With HSE, we obtain for diffusion of the B interstitial or interstitialcy along the Σ5 (210)[001] symmetric tilt grain boundary in diamond-cubic Si (charge state 0) (remark: not checked against measurements) a migration barrier (along [001]) of 1.06 eV, a migration barrier (along [1-20]) of 1.12 eV, a migration barrier in the easiest direction minus the bulk's of 0.75 eV and a migration barrier in the easiest direction minus the bulk's, plus the segregation energy of -0.44 eV.
With r2SCAN+rVV10, we obtain for one Rh atom on free-standing monolayer 1H-WS2 with O in place of one S of the upper face (where it lands from below) (remark: this method missed its lab check) a height above the sheet's mid-plane of -2.76 Å.
Calculations on SiH4* dissociation into SiH3* and H* on the Si-terminated (112) surface of tetragonal MoSi2 with 12.1 preadsorbed O atoms per nm² (periodic surface cell of 1.24 square nanometres) with rev-vdW-DF2 (remark: not checked against measurements; the surface itself rearranges; the layer has a lower arrangement that the search missed; may include a further rebuilding of the surface) yield a reaction energy (each species adsorbed separately) of -0.14 eV.
Calculations on K on Si's site in GeSi3 [P-4m2] (an ordered alloy, on the 2g site with 2 Si + 2 Ge neighbours at a mean 2.38 Å) with DD-RSH-CAM yield a distance from the K atom to its nearest neighbour, Si (charge +1) of 2.94 Å, a displacement of the K atom from the lattice site (charge +1) of 1.06 Å, a distance from the K atom to its nearest neighbour, Si (charge 0) of 3.00 Å, a displacement of the K atom from the lattice site (charge 0) of 1.14 Å, a distance from the K atom to its nearest neighbour, Ge (charge -2) of 3.09 Å and a displacement of the K atom from the lattice site (charge -2) of 1.12 Å.
Calculations on an O atom (bonded to 2 In and 2 Zn; 3.15 Å from the defect) at interstitial H (charge +1; as a hydroxyl; nearest metals Zn at 2.3 Å, Ga at 2.5 Å, In at 2.6 Å, Zn at 2.8 Å and In at 2.9 Å) in underdense amorphous InGaZnO4 of density 5.53 g/cm³ with r²SCAN (remark: not checked against measurements; a learned potential made the glass; without the cell's charged background, about 0.2 eV higher per unit of positive charge; with the core hole its sign may differ) yield an initial-state O 1s binding-energy shift (relative to its element's mean in the defect-free film) of 0.00 eV and an initial-state O 1s binding-energy shift (relative to the same atom without the defect) of 0.07 eV.
With GGA-PBEsol, we obtain for Hf0.5Zr0.5O2, tetragonal, S.G. P42/nmc, 6.25% of cation sites occupied by Ge (epitaxially strained to the (001) plane of the polar phase at -1% biaxial strain, in its own lowest-energy orientation, single Hf15Zr15Ge2O64 SQS) (remark: not checked against measurements) a mean optical permittivity of 5.30.
With RPBE//PBE0-D3(BJ), we obtain for the gas-phase reaction CHCCHCCCHCHO → CHCCHCCCH + HCO (remark: not checked against measurements) a reaction enthalpy at 298 K of 311.2 kJ/mol.
With ωB97M-V without VV10//ωB97X-D3(BJ), we obtain for gaseous FeI2(CO)2 (name: dicarbonyldiiodoiron) (remark: not checked against measurements; a ground state's spin is unsure) a mean static electronic polarizability of 19.9 Å³.
With ωB97X-D3(BJ), we obtain for gaseous MgClBr⁺ (doublet, cation of: bromochloromagnesium) a zero-point energy of 0.059 eV.
Calculations on one Kr atom in low-density amorphous SiO2 network (closest guest–host pair Kr···O at 3.01 Å, in one cell's bottleneck, bounded by a ring of 10 Si plus 10 O and centred 2.87 Å from the nearest atom of the glass without the guest) with transition-state theory on r2SCAN+rVV10 (remark: not checked against measurements; the glass is a bond-switching model; uncertain by an order of magnitude or more; a real film may be far more permeable) yield a log10 of the permeability in mol/(m s Pa) (that cell's, dilute gas, 200 °C) of -14.3, a log10 of the permeability in mol/(m s Pa) (that cell's, dilute gas, 400 °C) of -14.1 and a log10 of the permeability in mol/(m s Pa) (that cell's, dilute gas, 900 °C) of -14.0.
With PBE0-D3(BJ)/SMD//B3LYP-D4, we obtain for the aqueous cleavage of the Si-F bond of Si(SiH3)3-F (a cluster model of silicon after a halogen's etch) by HO2⁻ (keeping its O-O bond) (explicit solvation by 3 further H2O, 1 mol dm⁻³ etchant, by an associative mechanism) (remark: this method missed its lab check; the change with temperature is unreliable) a log10 of the Eyring rate per bond in s⁻¹ (80 °C, 1 mol/L of etchant) of 5.5.
Calculations on dichlorobis(cyclopentadienyl)hafnium adsorbed on a full inhibitor layer of butanethiol (bound by BuSH → C4H9S* + ½ H2; 6.1 per nm²), less one molecule per cell, on clean Cu(111) surface (lateral cell area 1.48 nm², under 10 Pa of gas) with transition-state theory on r2SCAN+rVV10 (remark: not checked against measurements; with estimated vibrations) yield a log10 of the equilibrium fractional coverage by the intact molecule, ignoring reactions (250 °C) of -8.6.
With rev-vdW-DF2, we obtain for Ru(acac)2 adsorbed on Ru/Si-terminated CsCl-type RuSi(110) (acac: acetylacetonate) a shortest bond from adsorbate Ru to surface Si of 2.51 Å, a shortest bond from adsorbate Ru to surface Ru of 3.06 Å, a shortest bond from adsorbate C to surface Ru of 2.43 Å, a longest C-C bond length within the adsorbate of 1.50 Å, a longest Ru-O bond length within the adsorbate of 2.08 Å and a longest C-O bond length within the adsorbate of 1.28 Å.
Calculations on the electron-induced dipolar dissociation of gaseous GaClI into Cl⁻ and GaI⁺ with B2GP-PLYP-D3(BJ)//ωB97X-D3(BJ) (remark: not checked against measurements) yield a thermochemical threshold energy at 0 K of 7.69 eV.
With r2SCAN + spin-orbit coupling + Boltzmann transport with a constant mean free path, we obtain for YAl2Ge2 [P-3m1] (r2SCAN structure) (remark: the same calculation in r2SCAN missed its lab check; so anisotropic that a polycrystal's value can lie far from the mean) an ordinary weak-field Hall coefficient at 295 K (negative if electron-like) (field along a) of -7.38 ×10⁻¹⁰ m³/C, an ordinary weak-field Hall coefficient at 295 K (negative if electron-like) (field along c) of -1.33 ×10⁻¹⁰ m³/C and an ordinary weak-field Hall coefficient at 295 K (negative if electron-like) (averaged over directions) of -5.37 ×10⁻¹⁰ m³/C.
With transition-state theory on rev-vdW-DF2//r2SCAN+rVV10 (no better than guessing on published processes), we obtain for the initial uptake of MoCl5 after the inhibitor 1-hexyne (100 Pa; a full layer wherever it stays) on bare Mo(110) surface versus an amorphous Si3N4 surface with 4.3 NH2 per nm² and 4.3 NH per nm² (P_prec = 10 Pa) (remark: this method missed its lab check on sticking probabilities; first steps on ideal surfaces, not a film's selectivity; one patch of a glass that a learned potential made; the limits are for a further step that takes 1 s or no time; the slab has a lower form; this approach missed its lab check on selectivity; uptake on Mo(110) may be too low; uptake on Si3N4 may be too high) a lower limit of log10 of the uptake rate on Mo(110) over that on Si3N4 (550 °C) of -22.7 and a upper limit of log10 of the uptake rate on Mo(110) over that on Si3N4 (550 °C) of -21.7.